{"compound": "MgMnF5", "space_group": "P-1", "system": "start: r²SCAN", "method": "DFT (r2SCAN)", "band gap of the r2SCAN run from which G0W0 starts [eV]": 1.20}
{"compound": "AlVO3", "space_group": "R-3", "system": "start: r²SCAN", "method": "DFT (r2SCAN)", "band gap of the r2SCAN run from which G0W0 starts [eV]": 0.82}